First-principles data

compound & space group & case & theory & result \\
\hline
Hf2Ni9Sn & P4/mmm & neutral Ni-on-Sn antisite, 48-atom cell & DFT-r2SCAN & density of states within about 0.4 eV of the Fermi energy 0.597 states/eV per atom; spin polarization around the Fermi energy -19.10 %; total magnetization of the cell 2.288 μ_B; largest single-site spin moment (m$_{max}$) 1.047 μ_B \\
CaNiSi$_3$ & I4mm, no. 107 & neutral vacant Si site (4-fold site), 25 atoms/cell & DFT-r2SCAN & density of states within about 0.4 eV of the Fermi energy 0.309 states/eV per atom \\